DFT results

Formula; Symmetry; System; Method; Result
Mo1 Si4 Ti1; F222; -2% uniaxial strain along [100]; PBEsol; "lattice constant a 4.559 Å; lattice constant b 8.198 Å; lattice constant c 8.561 Å; density 5.317 g/cm³; mean distance to the nearest neighbour 2.501 Å; shortest distance from Ti to its first shell of neighbours 2.534 Å"
Al1 In2 N4 Sc1; P2/m; -2% biaxial strain in the (001) plane; PBE; "lattice constant a 5.414 Å; lattice constant b 3.138 Å; lattice constant c 5.572 Å; density 6.627 g/cm³; mean distance to the nearest neighbour 2.180 Å; shortest distance from In to its first shell of neighbours 2.249 Å"
In3Ga2AlN6; P3m1; -; PBEsol; "lattice constant a 3.340 Å; lattice constant c 16.44 Å; density 6.219 g/cm³; mean distance to the nearest neighbour 1.990 Å"
Hf1 O4 Zr1; P-4m2; -0.8% biaxial strain in the (001) plane; PBE; "lattice constant a 3.577 Å; lattice constant c 5.273 Å; density 8.215 g/cm³; mean distance to the nearest neighbour 2.064 Å; shortest distance from Hf to its first shell of neighbours 2.058 Å; longest distance from Hf to its first shell of neighbours 2.058 Å"